Q: What does PET-MAD-S 1.6 (machine-learned potential) give for Al$_{7}$P$_{2}$As$_{2}$Sb$_{3}$ (#119)?
A: The volume is 25 Å³/atom.

Task: estimate the WC result for iridium oxide (IrO$_{2}$) (#136) (uniaxially strained by +2% along [100]).
Answer: density of states within about 0.2 eV of the Fermi level 0.488 states/eV per atom

Task: estimate the MACE-MPA-0 (machine-learned potential) result for PtPb$_{4}$S$_{4}$Se (#166).
Answer: formation energy -0.4 eV/atom

Q: What does PET-MAD-S 1.6+D3(BJ) (machine-learned potential) give for InK$_{4}$Br$_{5}$ (#87)?
A: The formation energy is -1.9 eV/atom.

Q: What does HSE06+D3 give for C$_{3}$BrN (#11) (at a pressure of 1 GPa)?
A: The lattice constant a is 5.059 Å, the lattice constant b is 6.121 Å, the lattice constant c is 5.965 Å, the density is 2.353 g/cm³, the mean distance to the nearest neighbour is 1.299 Å and the shortest distance from C to its first shell of neighbours is 1.159 Å.

Task: estimate the HISS+SOC result for CuRuMoW (#25).
Answer: density of states within about 0.2 eV of the Fermi level 0.522 states/eV per atom and mean Fermi velocity 5.114 10⁵ m/s

Task: estimate the PET-MAD-S 1.6 (machine-learned potential) result for MgHgS2 (Cm) (remark: without LO-TO splitting).
Answer: highest zone-center phonon frequency 352 cm-1

Q: What does B3PW91 give for SnCdLi$_{2}$Se$_{2}$Te$_{2}$ (#5)?
A: The volume is 30 Å³/atom.

Q: What does DFT-PBEsol give for ordered Sc$_{0.625}$Ga$_{0.375}$N (#166)?
A: The volume is 10 Å³/atom.

Task: estimate the DFT-PBEsol result for AuRb$_{2}$F (#63).
Answer: formation energy -1.4 eV/atom

Q: What does SG4 give for Nb$_{2}$Zr$_{2}$CN (#10) (keeping the Zr$_{2}$Mo$_{2}$CN lattice)?
A: The density of states within about 0.2 eV of the Fermi level is 0.600 states/eV per atom.

Q: What does DFT-PBEsol give for SrSb2SnO6 (R3) (+1.5% uniaxial strain along [0001])?
A: The energy relative to the unstrained cell is 0.233 meV/atom and the uniaxial stress, positive in tension is 0.297 GPa.